Simulation summary

Calculations on the (010) face of Lu₄In₂Se₇ (space group Amm2) (another cut of the same face) with r2SCAN+rVV10 yield a γ_surf of 0.5 J m-2.